Task: estimate the r²SCAN result for Ba₃B₁₂Se₂ (No. 139).
Answer: density 4.67 g/cm³, energy above competing phases 23 meV/atom and cohesive energy 5.77 eV/atom

Task: estimate the r2SCAN+rVV10 result for a neutral vacancy on the Te sublattice in Sr₉Bi₂Te₆ (No. 2) (Te-rich).
Answer: defect formation energy 4.51 eV

Q: What does r²SCAN give for Ca₃Gd₉Al₁₃Si₇O₄₄N₄ (No. 5) (remark: the magnetic order is undecided)?
A: The largest atomic moment is 6.87 μB.

Task: estimate the r²SCAN result for a (213)-oriented Ru₂TiSb surface (No. 139).
Answer: work function 3.88 eV

Task: estimate the r2SCAN+rVV10 result for InGaI₃ (No. 11).
Answer: energy of formation -0.47 eV per atom

Q: What does r²SCAN give for CsLaAu₂Bi₂ (No. 194)?
A: The bulk modulus is 35 GPa.

Q: What does r²SCAN give for BaReO3 (Pm-3m)?
A: The theoretical band gap is 1.31 eV.

Task: estimate the HSE result for BaLaMgSbO₆ (No. 7).
Answer: theoretical least direct gap 5.21 eV and theoretical band gap with spin-orbit coupling 5.13 eV